Calculated properties

At the r2SCAN meta-GGA level, Mn_Al at the coincidence-site-lattice interface between Al-terminated θ-CuAl2(001) and N-terminated WC-type TaN(0001) (1 solute per 1.08 nm², 3:15 surface unit cell match, twist angle 15°, TaN strain 0.1% and -3.7%) (remark: not checked against measurements; an idealized interface, with no sites tried inside the TaN; may depend strongly on the coverage; the conductor would break within itself first; the fracture surfaces are metastable) shows an EFS^seg, bulk CuAl2 substitutional site to CuAl2 fracture surface (negative if bound) of -0.71 eV.

At the r²SCAN+rVV10 level, Mn replacing Cu at the coincidence interface between the Al-terminated (001) face of θ-phase CuAl2 and a graphene bilayer (1 solute atom/1.08 nm², supercell matching 3:20 surface cells, rotation θ = 15°, ε(graphene) = 3.5%, -0.4%) (remark: not checked against measurements; an idealized interface, with no sites tried inside the graphene) shows an EFS^seg, bulk CuAl2 substitutional site to CuAl2 fracture surface (negative if bound) of 0.23 eV.